1. SrAg₂Te₂ (space group Pnma, orthorhombic): r²SCAN+rVV10 hole mass (along b) 0.21 m_e, hole mass (along a) 2.3 m_e, hole mass (along c) 4.7 m_e
2. Sr₂LuCrO₆ (space group C2/m, monoclinic): r²SCAN+U hole mass (along b) 3.1 m_e, hole mass (at 3° from the normal to the bc plane) 4.2 m_e, hole mass (at 3° from c) 6.2 m_e
3. C9H11MnN9O2 (space group C2/c): r²SCAN+rVV10 hole mass (along c) 8.4 m_e
4. C₈H₈Cl₂CuNO₂ (space group P1̄, triclinic): r²SCAN+rVV10 hole mass (at 12° from [10−1]) 42 m_e
5. SrMnCl₅ (space group C2/c, monoclinic): r²SCAN+U+rVV10 hole mass (along [101]) 0.61 m_e, hole mass (at 4° from [10−1]) 15 m_e, hole mass (along b) 27 m_e
6. K₂PO₄ (space group P2₁/c, monoclinic): r2SCAN hole mass (at 16° from a) 6.1 m_e, hole mass (along b) 6.2 m_e, hole mass (at 16° from the normal to the ab plane) 32 m_e
7. (H₃O)SO₃Cl (space group Pnma, orthorhombic): r²SCAN+rVV10 hole mass (along a) 4.3 m_e, hole mass (along b) 5.4 m_e, hole mass (along c) 9.2 m_e
8. KHSe3 (space group P-1): r²SCAN+rVV10 hole mass (at 12° from [01−1]) 1.2 m_e, hole mass (at 9° from [1−1−1]) 2.4 m_e, hole mass (at 11° from [110]) 10 m_e
9. K2LaPrO4 (space group P2/m): r2SCAN hole mass (at 2° from a) 1.0 m_e, hole mass (along b) 1.8 m_e, hole mass (at 2° from the normal to the ab plane) 6.4 m_e
10. NaCaTiCl6 (space group C2/c): r²SCAN+U+rVV10 hole mass (at 2° from a) 4.9 m_e, hole mass (at 2° from the normal to the ab plane) 16 m_e, hole mass (along b) 40 m_e
11. Li₂P₃ (space group C2/m, monoclinic): r2SCAN hole mass (along [10−1]) 0.82 m_e, hole mass (along b) 1.3 m_e, hole mass (at 15° from [101]) 2.6 m_e
12. RbK₂SbCl₆ (space group R3, rhombohedral): r²SCAN+rVV10 hole mass (in the ab plane) 13 m_e, hole mass (along c) 11 m_e
13. SrSbTeO₆ (space group P3̄1c, trigonal): r2SCAN hole mass (in the ab plane) 3.4 m_e
14. Fe₂OCl₂ (space group Fddd, orthorhombic): r²SCAN+U hole mass (along c) 4.8 m_e, hole mass (along b) 12 m_e, hole mass (along a) 16 m_e
15. Cu2Mn2O7 (space group C2/c): r²SCAN+U hole mass (at 3° from [101]) 8.2 m_e, hole mass (along b) 8.2 m_e, hole mass (at 16° from [10−1]) 30 m_e
16. C13H14BrN3O2 (space group P-1): r²SCAN+rVV10 hole mass (at 7° from [1−10]) 3.5 m_e, hole mass (at 19° from [110]) 14 m_e, hole mass (at 15° from [111]) 20 m_e